First-principles data

Task: estimate the r2SCAN result for Bi2O2(SeO4) (space group No. 68).
Answer: specific isochoric heat capacity cv at T = 298 K 0.299 J/(g K)

Q: What does r2SCAN give for MgZr4O9 (space group No. 12)?
A: The specific isochoric heat capacity cv at T = 298 K is 0.489 J/(g K).

Q: What does r2SCAN give for AgMgAsO4 (space group No. 82)?
A: The specific isochoric heat capacity cv at T = 298 K is 0.482 J/(g K).

Q: What does r2SCAN give for hexagonal La(OH)3?
A: The specific isochoric heat capacity cv at T = 298 K is 0.613 J/(g K).

Q: What does r2SCAN give for CdBeS2 (space group Pna21)?
A: The specific isochoric heat capacity cv at T = 298 K is 0.451 J/(g K).

Task: estimate the r2SCAN result for La2OSeF2 (space group No. 166).
Answer: specific isochoric heat capacity cv at T = 298 K 0.329 J/(g K)

Q: What does r2SCAN give for KAlP4O12 (space group No. 12)?
A: The specific isochoric heat capacity cv at T = 298 K is 0.725 J/(g K).

Q: What does r2SCAN give for Ca3VN3 (space group No. 63)?
A: The specific isochoric heat capacity cv at T = 298 K is 0.659 J/(g K).

Task: estimate the r2SCAN+U result for BaSrMnO4 (space group No. 107).
Answer: specific isochoric heat capacity cv at T = 298 K 0.421 J/(g K)

Task: estimate the r2SCAN result for Ca2WO5 (space group No. 5).
Answer: specific isochoric heat capacity cv at T = 298 K 0.443 J/(g K)

Q: What does r2SCAN give for Cu2CdSiSe2S2 (space group No. 42)?
A: The specific isochoric heat capacity cv at T = 298 K is 0.371 J/(g K).

Q: What does r2SCAN+U give for NiGaAlO4 (space group No. 74)?
A: The specific isochoric heat capacity cv at T = 298 K is 0.563 J/(g K).

Task: estimate the r2SCAN result for CuZnW2O8 (space group No. 1).
Answer: specific isochoric heat capacity cv at T = 298 K 0.356 J/(g K)

Task: estimate the r2SCAN result for MgGaF5 (space group No. 19).
Answer: specific isochoric heat capacity cv at T = 298 K 0.747 J/(g K)

Q: What does r2SCAN+rVV10 give for Cs3Ba2USe6 (space group No. 12)?
A: The specific isochoric heat capacity cv at T = 298 K is 0.211 J/(g K).

Task: estimate the r2SCAN result for La3AgSnS7 (space group No. 173).
Answer: specific isochoric heat capacity cv at T = 298 K 0.320 J/(g K)